Calculated properties

Cl-terminated (-111) surface of monoclinic HfO2 with 9.2 Cl atoms per nm², reaction Hf(THF)2* + 4 Cl* → Hf vacancy + HfCl4(THF)2(g) at a top Hf atom (originally bonded to 4 O and 3 Cl), surface area of 1.31 nm² per cell; r²SCAN+rVV10 (remark: not checked against measurements; a state may be metastable; crowded by its periodic images; includes the strain of a crowded layer; may include a rearrangement of the surface); etch product desorption energy: 1.76 eV
β-PbF2(111) surface, reaction Pb(hfac)* + F* → Pb vacancy + PbF(hfac)(g) at a top Pb atom (originally bonded to 7 F), surface area of 1.35 nm² per cell; rev-vdW-DF2//r²SCAN+rVV10 (remark: not checked against measurements; the vacancy's form may be peculiar to r2SCAN+rVV10); etch product desorption energy: 2.85 eV
ZnF2 (110), reaction ZnBr2* → Zn vacancy + ZnBr2(g) at a top Zn atom (originally bonded to 5 F), surface area of 1.65 nm² per cell; ωB97M-V//r²SCAN+rVV10 (remark: not checked against measurements); etch product desorption energy: 2.93 eV
(100) surface of β-ZrF4 with one ZrF4 unit added, reaction Zr(Me2amd)* + 3 F* → ZrF3(Me2amd)(g) (Me2amd = N,N'-dimethylacetamidinate) at the added Zr atom (originally bonded to 6 F), surface area of 1.54 nm² per cell; ωB97M-V//r²SCAN+rVV10 (remark: not checked against measurements); etch product desorption energy: 2.83 eV
fluorinated monoclinic ZrO2(-111), with 18.0 F per nm², reaction ZrBr2* + 2 F* → Zr vacancy + ZrF2Br2(g) at a top Zr atom (originally bonded to already come out onto the surface, 6.4 Å from its site, and has 6 F), in a rebuilt form of the surface, 1.33 nm² cell; ωB97M-V//r²SCAN+rVV10 (remark: not checked against measurements; the surface has many rebuilt forms, and lower ones may exist; the surface is metastable, as it has a lower form); etch product desorption energy: 2.48 eV
anatase TiO2(101) covered with 10.3 F per nm², reaction Ti(CH3)3* + F* → Ti vacancy + TiF(CH3)3(g) at a top Ti atom (originally bonded to 4 O and 2 F), surface area of 1.16 nm² per cell; r²SCAN+rVV10 (remark: not checked against measurements; a state may be metastable); etch product desorption energy: 1.99 eV
(010) surface of fluorinated β-Ga2O3, 11.6 F atoms/nm², reaction Ga(CH3)2* + F* → Ga vacancy + GaF(CH3)2(g) at a top Ga atom (originally bonded to 3 F and 2 O), surface area of 1.37 nm² per cell; HSE06-D3(BJ)//r²SCAN+rVV10 (remark: not checked against measurements; a state may be metastable; the surface is metastable, as it has a lower form); etch product desorption energy: 3.13 eV
HfF4(100), reaction Hf(CH3)2* + 2 F* → Hf vacancy + HfF2(CH3)2(g) at a top Hf atom (originally bonded to 6 F), 1.52 nm² cell; r²SCAN+rVV10 (remark: not checked against measurements); etch product desorption energy: 3.37 eV